Calculated properties

intermetallic CoPt, (001) film, thickness ~7 Å, Rh replacing the outermost Pt atoms by DFT-PBEsol -> average nearest-neighbour interatomic distance 2.503 Å, thickness between the outermost atoms 4.931 Å, separation between a replacement atom and the closest atom in the rest of the thin film 2.509 Å
rhombohedral intermetallic V<sub>2</sub>WMo<sub>2</sub> in R-3m, rhombohedral, (10-11) surface plane, 10.8 Å thick by DFT-r2SCAN -> average nearest-neighbour interatomic distance 2.560 Å, extent of the slab's atomic coordinates along the surface normal 9.793 Å, shortest interatomic contact 2.469 Å
tetragonal In<sub>3</sub>Ga<sub>2</sub>As<sub>2</sub>Sb<sub>3</sub> in I-4m2, tetragonal, (100) surface plane, 8.7 Å thick by DFT-r2SCAN -> average nearest-neighbour interatomic distance 2.634 Å, extent of the slab's atomic coordinates along the surface normal 7.604 Å, shortest interatomic contact 2.433 Å
Pb2SeTe in C2/m, (010) surface, 17.8 Å film by DFT-HSE06 -> average nearest-neighbour interatomic distance 2.946 Å, extent of the slab's atomic coordinates along the surface normal 16.35 Å, shortest interatomic contact 2.865 Å
tetragonal holmium orthovanadate in I4<sub>1</sub>/amd, tetragonal, (110) surface plane, 5.0 Å thick by DFT-PBEsol -> average nearest-neighbour interatomic distance 1.793 Å, extent of the slab's atomic coordinates along the surface normal 4.474 Å, shortest interatomic contact 1.684 Å
monoclinic trivanadium tetrasulfide in C2/m, monoclinic, (010) surface plane, 7.9 Å thick by DFT-r2SCAN (remark: not the ground state; doubtful) -> average nearest-neighbour interatomic distance 2.305 Å, extent of the slab's atomic coordinates along the surface normal 7.545 Å, shortest interatomic contact 2.239 Å
Nb3MoAl2C2 in P3m1, (11-20) surface, 7.7 Å film by DFT-r2SCAN -> average nearest-neighbour interatomic distance 2.254 Å, extent of the slab's atomic coordinates along the surface normal 6.288 Å, shortest interatomic contact 2.002 Å
tetragonal Sc<sub>4</sub>PS<sub>4</sub> in I4/m, tetragonal, (110) surface plane, 11.5 Å thick by DFT-r2SCAN -> average nearest-neighbour interatomic distance 2.501 Å, extent of the slab's atomic coordinates along the surface normal 11.27 Å, shortest interatomic contact 2.411 Å
tetragonal intermetallic NbRh<sub>8</sub> in I4/mmm, tetragonal, (100) surface plane, 8.1 Å thick by DFT-r2SCAN -> average nearest-neighbour interatomic distance 2.603 Å, extent of the slab's atomic coordinates along the surface normal 6.616 Å, shortest interatomic contact 2.575 Å
intermetallic MoNi<sub>2</sub>, (001) film, thickness ~11 Å, Si replacing the outermost Ni atoms by DFT-PBEsol -> average nearest-neighbour interatomic distance 2.548 Å, thickness between the outermost atoms 9.430 Å, separation between a replacement atom and the closest atom in the rest of the thin film 2.762 Å
tetragonal calcium ruthenium rhodium arsenide CaRuRhAs<sub>2</sub> in I-4m2, tetragonal, (100) surface plane, 4.1 Å thick by DFT-r2SCAN -> average nearest-neighbour interatomic distance 2.506 Å, extent of the slab's atomic coordinates along the surface normal 3.560 Å, shortest interatomic contact 2.351 Å
trigonal RbGeO<sub>6</sub>I in P312, trigonal, (11-20) surface plane, 7.6 Å thick by DFT-HSE06 -> average nearest-neighbour interatomic distance 1.910 Å, extent of the slab's atomic coordinates along the surface normal 7.625 Å, shortest interatomic contact 1.652 Å
orthorhombic In<sub>4</sub>GaP<sub>4</sub>Sb in Imm2, orthorhombic, (100) surface plane, 8.4 Å thick by DFT-r2SCAN -> average nearest-neighbour interatomic distance 2.512 Å, extent of the slab's atomic coordinates along the surface normal 7.661 Å, shortest interatomic contact 2.339 Å
BaCu in R-3m, (11-20) surface, 4.4 Å film by DFT-r2SCAN -> average nearest-neighbour interatomic distance 2.738 Å, extent of the slab's atomic coordinates along the surface normal 2.249 Å, shortest interatomic contact 2.359 Å
tetragonal hafnium zirconium tantalum silicide HfZrTa<sub>2</sub>Si<sub>2</sub> in I4mm, tetragonal, (100) surface plane, 9.5 Å thick by DFT-r2SCAN -> average nearest-neighbour interatomic distance 2.705 Å, extent of the slab's atomic coordinates along the surface normal 7.841 Å, shortest interatomic contact 2.666 Å
monoclinic La<sub>6</sub>GeTe<sub>3</sub>S<sub>2</sub> in C2/m, monoclinic, (010) surface plane, 6.4 Å thick by DFT-r2SCAN -> average nearest-neighbour interatomic distance 3.025 Å, extent of the slab's atomic coordinates along the surface normal 4.847 Å, shortest interatomic contact 2.934 Å
monoclinic barium bismuth sulfide Ba<sub>4</sub>Bi<sub>2</sub>S in C2/m, monoclinic, (110) surface plane, 8.9 Å thick by DFT-HSE06 -> average nearest-neighbour interatomic distance 3.179 Å, extent of the slab's atomic coordinates along the surface normal 7.753 Å, shortest interatomic contact 2.982 Å
intermetallic Au<sub>8</sub>Ag<sub>3</sub>, (100) film, t<sub>film</sub> ≈ 13 Å, surface ∥ parent {510}_cubic, outermost Au → Pt by DFT-PBEsol -> average nearest-neighbour interatomic distance 2.791 Å, thickness between the outermost atoms 12.08 Å, separation between a replacement atom and the closest atom in the rest of the thin film 2.650 Å
monoclinic scandium zirconium nitride ScZr<sub>5</sub>N<sub>6</sub> in C2/m, monoclinic, (010) surface plane, 14.5 Å thick by DFT-r2SCAN -> average nearest-neighbour interatomic distance 2.224 Å, extent of the slab's atomic coordinates along the surface normal 12.73 Å, shortest interatomic contact 2.150 Å
tetragonal intermetallic Ti<sub>4</sub>Nb<sub>4</sub>Zn in I4/mmm, tetragonal, (100) surface plane, 4.7 Å thick by DFT-r2SCAN -> average nearest-neighbour interatomic distance 2.721 Å, extent of the slab's atomic coordinates along the surface normal 2.886 Å, shortest interatomic contact 2.706 Å
tetragonal intermetallic Mn<sub>4</sub>FePtNi<sub>4</sub> in P4mm, tetragonal, (110) surface plane, 8.2 Å thick by DFT-PBEsol -> average nearest-neighbour interatomic distance 2.430 Å, extent of the slab's atomic coordinates along the surface normal 6.540 Å, shortest interatomic contact 2.356 Å
monoclinic AuAsTe in P2<sub>1</sub>/c, monoclinic, (001) surface plane, 12.9 Å thick by DFT-PBEsol -> average nearest-neighbour interatomic distance 2.532 Å, extent of the slab's atomic coordinates along the surface normal 10.90 Å, shortest interatomic contact 2.448 Å
Ti2NAs in R3m, (11-20) surface, 4.7 Å film by DFT-r2SCAN -> average nearest-neighbour interatomic distance 2.110 Å, extent of the slab's atomic coordinates along the surface normal 4.055 Å, shortest interatomic contact 1.934 Å
monoclinic intermetallic Sr<sub>3</sub>Zn<sub>2</sub>Sn<sub>4</sub> in C2/m, monoclinic, (110) surface plane, 8.7 Å thick by DFT-r2SCAN -> average nearest-neighbour interatomic distance 2.920 Å, extent of the slab's atomic coordinates along the surface normal 7.430 Å, shortest interatomic contact 2.679 Å